Computed values

Calculations on CH3C(O)CHCHCHCH adsorbed on Ru(0001) with rev-vdW-DF2 yield a shortest bond from adsorbate C to surface Ru of 2.06 Å, a shortest bond from adsorbate H to surface Ru of 1.96 Å, a shortest bond from adsorbate O to surface Ru of 2.08 Å, a longest C-C bond length within the adsorbate of 1.50 Å, a C-H bond length within the adsorbate of 1.15 Å and a C-O bond length within the adsorbate of 1.31 Å.

With rev-vdW-DF2, we obtain for CH3NC(CH3)NCH2 adsorbed on Ru/Si-terminated CsCl-type RuSi(110) a shortest bond from adsorbate C to surface Ru of 2.21 Å, a shortest bond from adsorbate N to surface Ru of 2.09 Å, a shortest bond from adsorbate N to surface Si of 1.85 Å, a longest C-N bond length within the adsorbate of 1.46 Å and a C-C bond length within the adsorbate of 1.50 Å.

Calculations on CHCHCHCC adsorbed on Al-terminated RuAl(100) precovered with 5.6 Cl per nm² (1.07 nm² cell) with rev-vdW-DF2 (remark: the surface itself rearranges; the search may have missed a lower arrangement of the layer) yield a shortest bond from adsorbate C to surface Ru of 1.91 Å, a shortest bond from adsorbate C to surface Al of 2.04 Å, a longest C-C bond length within the adsorbate of 1.51 Å and a C-H bond length within the adsorbate of 1.10 Å.

With r2SCAN+rVV10, we obtain for (benzene)(1,3-cyclohexadiene)ruthenium adsorbed on bare RuO2(110) (coverage 0.85 per nm², intact) (remark: partly dissociated, with a bond stretched by over 18%; the slab's magnetism is unchecked; the slab's magnetism is probably much exaggerated; at best metastable, as a reacted form is lower in r2SCAN+rVV10) a shortest bond from adsorbate C to surface Ru of 2.54 Å, a shortest bond from adsorbate H to surface Ru of 2.05 Å, a shortest bond from adsorbate Ru to surface O of 1.92 Å, a largest change in Ru-C bond length on adsorption of 1.494 Å, a largest change in C-C bond length on adsorption of -0.045 Å and a largest change in C-H bond length on adsorption of 0.018 Å.